Simulation summary

With PBEsol ΔSCF on r2SCAN+rVV10 geometries, we obtain for a surface Si atom (bonded to 3 Si, and to N of the adsorbate; 0.4 Å below the adsorbate-free surface's top heavy atom; one of 2 alike) beside intact adsorbed Zr(NEtMe)4 on bare Si(100), with buckled dimers (p(2×2)) (coverage 0.42 per nm²) (remark: its lab check passed, but had no case like this; partly dissociated, with a bond stretched by over 18%) a BE(Si 2p3/2) relative to E_vac of the surface prior to adsorption (single-line experimental calibration) of 104.74 eV and a Si 2p3/2 BE shift from the substrate signal of 0.40 eV. Calculations on a Si atom (in SiH3; bonded to 3 H, and to Ge of the surface) of reacted Si2H6 (split into SiH3 (on Si) and SiH3 (on Ge)) on bare Si0.5Ge0.5(100) in the p(2×2) buckled-dimer reconstruction (surface coverage 0.82 nm⁻²) with HSE06 ΔSCF on r2SCAN+rVV10 geometries (remark: its lab check passed, but had no case like this; one random arrangement of the alloy; other products may be lower) yield a BE(Si 2p3/2) relative to E_vac of the surface prior to adsorption (single-line experimental calibration) of 105.10 eV and a Si 2p3/2 BE shift from the substrate signal of 0.88 eV.